Calculated properties

| formula | space group | method | remark | energy of mixing from CrWN2 and CrMoN2 in the Pmm2 structure [meV/atom] |
|---|---|---|---|---|
| Cr2MoWN4 | Fmm2, #42 | PW91 | doubtful: it includes the strain energy of another functional's geometry | -2.660 |